First-principles data

| formula | space group | system | functional | remark | total spin magnetic moment of the cell [Bohr magnetons] | maximum atom-resolved spin moment [Bohr magnetons] |
|---|---|---|---|---|---|---|
| wurtzite AlN | - | carbon on the nitrogen site (CN), 12.5% C-doped | LDA | - | 1 | 0.371 |
| TiSiO₄ | #30 | vanadium on the titanium site, on 1 of 4 sublattice sites | AM05+U | - | 0.999 | 1.029 |
| Pb4S3Se | R-3m | neutral Se vacancy, 32-atom cell | PBEsol | doubtful | 0.218 | 0.015 |
| La₂O₃ | #191 | neutral missing oxygen atom (VO), supercell of 30 atoms | PBE | doubtful: the moment doesn't fit the electron count, so bands are partly filled on this k-mesh | 0.975 | 0.063 |